Crystal; Symmetry; Case; Theory; Remark; Result
bare W(110); -; "reaction Hf(OiPr)4 → C12H27HfO4* + H* (by C-H scission; Hf(OiPr)4 = tetraisopropoxohafnium) at a full inhibitor layer of bis(dimethylamino)dimethylsilane (bound by SiMe2(NMe2)2 → SiC4H12N* + C2H6N*; 1.3 per nm²), 1.48 nm² cell"; r2SCAN+rVV10; "an unconfirmed saddle; the inhibitors move aside, over an unknown barrier"; "reacting C-H distance at the transition state 1.52 Å; reacting H-W distance at the transition state 2.34 Å; reacting C-W distance at the transition state 2.44 Å"
reaction cyclo[CH(Si)CHCHCHCH]* → (Cp)* + Si* on Si-terminated tetragonal MoSi2(112); -; -; harmonic transition-state theory on rev-vdW-DF2; this method missed its lab check on barriers; "log10 of the forward rate constant in s⁻¹ (200 °C) 9.5; log10 of the forward rate constant in s⁻¹ (300 °C) 10.4; log10 of the forward rate constant in s⁻¹ (400 °C) 11.0"
bare (-111) surface of monoclinic HfO2; -; "N atom (in C4H12NSi; bonded to 2 C and Si, and to Hf of the surface) of reacted SiMe2(NMe2)2 (split into C4H12NSi (on Hf and O) and C2H6N (on Hf)), coverage 0.76 per nm²"; HSE06 ΔSCF on r2SCAN+rVV10 geometries; "not checked against measurements; other products may be lower"; core-level N 1s binding-energy shift (relative to N bonded to 2 C and Si in gaseous SiMe2(NMe2)2) 1.01 eV
splitting of surface-bound MoBr into adsorbed molybdenum and bromine atoms on Si-terminated Mo5Si3(110); -; -; harmonic transition-state theory on rev-vdW-DF2; "this method missed its lab check on barriers; the barrier may be too low, as DFT didn't follow the whole path"; "log10 of the forward rate constant in s⁻¹ (200 °C) -1.3; log10 of the forward rate constant in s⁻¹ (300 °C) 1.2; log10 of the forward rate constant in s⁻¹ (400 °C) 2.9; log10 of the backward rate constant in s⁻¹ (300 °C, per site at unit coverages) 5.5"
lone Cu adatom on Cu(100) precovered with 0.25 ML of Cl; -; -; RPBE; "not checked against measurements; the added element's arrangement is assumed"; hopping diffusion barrier in the easiest direction 0.350 eV
HF2⁻-induced rupture of the Si–H bond of Si(OH)F2-H in aqueous media; -; 3 further explicit waters, etchant at 1 mol/L, associative path; ωB97M-V/SMD//B3LYP-D4; this method missed its lab check; "Gibbs energy of the reactant complex relative to the separated reactants (25 °C) 16.3 kJ/mol; Gibbs energy of the first intermediate relative to the separated reactants (adduct, 25 °C) -9.5 kJ/mol; Gibbs energy of the second transition state relative to the separated reactants (Si-F forms and H transfer, 25 °C) 28.3 kJ/mol; Gibbs energy of the second intermediate relative to the separated reactants (adduct, 25 °C) 25.4 kJ/mol; Gibbs energy of the third transition state relative to the separated reactants (Si-H breaks and H transfer, 25 °C) 39.5 kJ/mol; Gibbs energy of the product complex relative to the separated reactants (25 °C) -111.4 kJ/mol"
amorphous In-Ga-Zn oxide (In:Ga:Zn = 3:1:2); -; "O atom (bonded to 1 Ga and 3 Zn; 3.48 Å from the defect) at interstitial H (charge -1; as a hydroxyl; nearest metals Ga at 2.3 Å, In at 2.7 Å, In at 2.7 Å, Zn at 3.1 Å and In at 3.2 Å)"; LAK on r2SCAN geometries; "such values missed their lab check; a learned potential made the glass; metals trap two of the electrons, and in HSE06 such forms are almost never as stable as charge +1; includes a lasting rearrangement of the glass; the sign means little, as η is near 1"; quadrupole coupling C_Q of ¹⁷O -3.38 MHz
gas-phase reaction TiCp2(OiPr)2 → TiCp2(OiPr) + OiPr; -; -; PBE0-D3(BJ); -; "Ti-O distance to the leaving ligand in the reactant 1.844 Å; total Wiberg-Mayer bond order to the leaving ligand 0.90; relaxed force constant of the bond that breaks 232 N/m; Bader charge on the leaving ligand in the reactant -0.60 e; electronic dissociation energy to unrelaxed fragments 348 kJ/mol"
TaSi2; P6_222, no. 180; 0.2 at.% excess Si; r2SCAN + transition-state theory with r2SCAN vibrations; "this method missed its lab check on diffusion in compounds; a lower path may exist"; "Arrhenius activation energy at 300 °C of the net-transport (not tracer) diffusivity of Ta (in the basal plane) 4.99 eV; log10 of the net-transport (not tracer) diffusivity of Ta in cm²/s at 100 °C (in the basal plane) -71.4; log10 of the net-transport (not tracer) diffusivity of Ta in cm²/s at 300 °C (in the basal plane) -47.9; log10 of the net-transport (not tracer) diffusivity of Ta in cm²/s at 400 °C (in the basal plane) -41.4; prefactor of the net-transport (not tracer) diffusivity of Ta (in the basal plane) 9e-05 cm²/s; activation volume of the net-transport (not tracer) diffusivity of Ta (in the basal plane) -0.11 atomic volumes"
a-SiO2 terminated by OH at an areal density of 4.1 nm⁻²; -; "band of the rock of CH3 bonded to N (the lower in wavenumber of 2 such; 3 modes per cell) at the reacting site after the step O-H* + SiMe3(NMe2) → O-SiMe2(NMe2)* + CH4, 1.5 nm² cell"; rev-vdW-DF2; "not checked against measurements; one small patch, and a learned potential made the glass; the product may have lower forms"; infrared intensity (per cell, field normal to the surface) 67 km/mol
NH2/H-terminated AlN(10-10) (one NH2 per surface Al, one H per surface N); -; "reaction N-AlMe2* + N → N-AlMe(CH2)* + NH (hydrogen abstraction by a radical; following N-H* + AlMe3 → N-AlMe2* + CH4; the grafted Al is bonded to one N and one NH2 of the surface), 0.93 nm² cell"; rev-vdW-DF2//r2SCAN+rVV10; not checked against measurements; "activation barrier (from the adsorbed state) 0.61 eV; transition-state energy (relative to the separated reactants) 0.49 eV; reverse barrier (from the adsorbed products) 0.02 eV; overall barrier (largest rise from any state to a later one, desorption included) 0.75 eV"
wurtzite AlN with Sc on 33.3% of the cation sites, with the dopants confined to every second basal plane; -; stress-free, Al32Sc16N48 cell; r2SCAN+rVV10; this method missed its lab check; electromechanical coupling kt² 13.7 %